{"formula": "PtS-type PtO", "xc": "TASK", "density of states within about 0.4 eV of the Fermi level [states/eV per atom]": 0.151}
{"formula": "La₆Sb₂AsTe₃", "sg": "C2/m, no. 12", "xc": "GGA-PBEsol", "density of states within about 0.4 eV of the Fermi level [states/eV per atom]": 0.472, "shear modulus (Hill average) [GPa]": 32.30, "Young's modulus (Hill average) [GPa]": 82.71, "highest zone-centre vibration of the computed cell [cm⁻¹]": 160.9, "energy of mixing from La2AsTe and La2SbTe in the P4/mmm structure [meV/atom]": -2.079, "Poisson's ratio (Hill average)": 0.280}
{"formula": "Sc₃GaN", "sg": "Pm3̄m, no. 221", "xc": "HSE", "density of states within about 0.4 eV of the Fermi level [states/eV per atom]": 0.368}
{"formula": "La2Zn2AlGa", "sg": "Cm", "xc": "r²SCAN", "density of states within about 0.4 eV of the Fermi level [states/eV per atom]": 0.512, "highest zone-centre vibration of the computed cell [cm⁻¹]": 264.5, "energy of mixing from LaZnAl and LaZnGa in the Imm2 structure [meV/atom]": 1.136}
{"formula": "CoGe₂", "sg": "Fm3̄m, no. 225", "xc": "optB88-vdW", "remark": "doubtful", "density of states within about 0.4 eV of the Fermi level [states/eV per atom]": 0.490}
{"formula": "Zr₄Ta₄HgAu₃", "sg": "I4mm, no. 107", "xc": "LDA", "density of states within about 0.4 eV of the Fermi level [states/eV per atom]": 0.848}
{"formula": "Sn2S3Te", "sg": "Pmn21", "xc": "rev-vdW-DF2", "density of states within about 0.4 eV of the Fermi level [states/eV per atom]": 0.170}
{"formula": "Y₆Ge₃SeS₂", "sg": "C2/m, no. 12", "xc": "HISS", "density of states within about 0.4 eV of the Fermi level [states/eV per atom]": 0.140, "energy of mixing from Y2GeSe and Y2GeS in the R-3m structure [meV/atom]": 3.590}
{"formula": "Ti3Ta3C2N4", "sg": "P3m1", "xc": "GGA-PBEsol", "density of states within about 0.4 eV of the Fermi level [states/eV per atom]": 0.372, "shear modulus (Hill average) [GPa]": 181.9, "Young's modulus (Hill average) [GPa]": 456.8, "elastic constant C11 [GPa]": 540.2, "elastic constant C12 [GPa]": 180.8, "elastic constant C13 [GPa]": 215.2}
{"formula": "Ti₃GeN₂", "sg": "P6₃/mmc, no. 194", "xc": "LDA (VWN)", "density of states within about 0.4 eV of the Fermi level [states/eV per atom]": 0.462}
{"formula": "Sc₃GaSi₂", "sg": "Immm, no. 71", "xc": "vdW-DF3-opt2", "density of states within about 0.4 eV of the Fermi level [states/eV per atom]": 0.548}
{"formula": "Ga4NP2As", "sg": "Pmm2", "xc": "r²SCAN", "density of states within about 0.4 eV of the Fermi level [states/eV per atom]": 0.020, "highest zone-centre vibration of the computed cell [cm⁻¹]": 556.4}